{"compound": "magnesium monoxide", "space_group": "#225", "system": "C on the O site, charge +3, spin 1/2, about Cs symmetry, nucleus: Mg with 5 O at 1.96 to 2.15 Å and 1 C at 2.19 Å, 2.19 Å from the atom with the most spin, mean of 2 alike", "method": "PBEsol on HSE06 geometries", "remark": "this charge is never the stable one; the sign means little, as η is near 1", "²⁵Mg nuclear quadrupole coupling constant [MHz]": 2.18}
{"compound": "alpha-quartz SiO2", "space_group": "P3221", "system": "Mg on Si's site next to P on Si's site, charge 0, spin 1/2, about C1 symmetry, nucleus: Mg with 4 O at 1.83 to 1.99 Å, part of the defect, 1.99 Å from the atom with the most spin", "method": "PBEsol on HSE06 geometries", "remark": "HSE06, which gave the structure, may spread the hole too far", "²⁵Mg nuclear quadrupole coupling constant [MHz]": -13.5, "∫(ρ↑ − ρ↓) dV over the atom's Voronoi cell [electrons]": -0.006}